Calculated properties

When the (0 0 1) surface of RbZnI3 (No. 12) (17.5 Å film) is calculated with DFT-LDA, the valence band maximum below the vacuum level is 5.85 eV.
We ran r²SCAN+D3(BJ)-ATM on the (100) surface of YAgS2 (C2) (13.3 Å film) and found that its valence band maximum below the vacuum level is 6.26 eV.
When a sheet of Ac2SnAt2 is calculated with r2SCAN meta-GGA, the valence band maximum below the vacuum level is 4.54 eV.
When the (100) surface of Na2BaSiSe4 (I-42m) (7.4 Å film) is calculated with r2SCAN meta-GGA, the valence band maximum below the vacuum level is 6.08 eV.
When the (001) surface of ScAgSe2 (P212121) (19.6 Å film) is calculated with DFT-LDA, the valence band maximum below the vacuum level is 5.94 eV.
When a thin (110)-oriented layer of CdSiSb2 (about 9 Å thick (on the ordered crystal's own axes)) is calculated with HSE06 hybrid DFT, the valence band maximum below the vacuum level is 4.98 eV.
When a 2D form of ordered W0.75Mo0.25S2 (No. 6) (2 layers) is calculated with rev-vdW-DF2 (remark: doubtful), the valence band maximum below the vacuum level is 5.60 eV.
When the (1 0 0) surface of RbKSb2S4 (No. 5) (19.0 Å film) is calculated with HISS, the valence band maximum below the vacuum level is 5.45 eV.